We ran HISS on a regular Ga-O bond near the interface of amorphous SiO2 on β-Ga2O3(-201) (0.0 Å into the β-Ga2O3 from interface 1, total charge 0, reaction: Ga-O + NH3 → Ga-NH2 + H-O) (remark: one path at one site in one model; an end point may not be fully relaxed; more than one step, with one saddle converged; not checked against measurements) and found that its transition-state energy, E_TS, with the bare neutral site and NH3 in the gas phase as the energy zero is 0.91 eV.
When intact Si–O bond near the amorphous HfO2/amorphous SiO2 interface (1.3 Å into the amorphous SiO2 from interface 1, total charge 0, reaction: among the atoms of Si-O + NH3, a step that breaks Hf-O, Hf-O, Si-O, Si-N and N-H and forms Si-N and O-H) is calculated with RPBE (remark: one path at one site in one model; a more direct path may be much lower; may include a change elsewhere in the stack; not checked against measurements), the transition-state energy, E_TS, with the bare neutral site and NH3 in the gas phase as the energy zero is 2.44 eV.